{"compound": "gaseous ZrCl3(O2CH)⁺", "system": "doublet, cation of: trichloro(formato)zirconium", "method": "ωB97X-D3(BJ)", "center-to-ligand d_min(Zr–Cl) [Å]": 2.261, "center-to-ligand d_max(Zr–Cl) [Å]": 2.426, "Zr–O interatomic distance (central atom to ligand) [Å]": 2.112, "minimum Cl-Zr-Cl angle [deg]": 65, "largest Cl–Zr–Cl bond angle [deg]": 114, "θ_min(Cl–Zr–O) [deg]": 97}
{"compound": "gaseous ZrCl4(OH2)⁻", "system": "doublet, anion of: aquatetrachlorozirconium", "method": "ωB97X-D3(BJ)", "center-to-ligand d_min(Zr–Cl) [Å]": 2.423, "center-to-ligand d_max(Zr–Cl) [Å]": 2.480, "zirconium–oxygen distance [Å]": 2.446, "minimum Cl-Zr-Cl angle [deg]": 94, "largest Cl–Zr–Cl bond angle [deg]": 137, "θ_min(Cl–Zr–O) [deg]": 74}